Computed values

first intermediate in the aqueous cleavage of the Si-O bond of SiF3-OGa(OH)2(H2O) (a cluster model of a silicate of Ga) by HF, 3 further explicit waters, etchant at 1 mol/L, associative path; at this point: adduct by B3LYP-D4/C-PCM -> Si-O distance (bond to the leaving group) 1.613 Å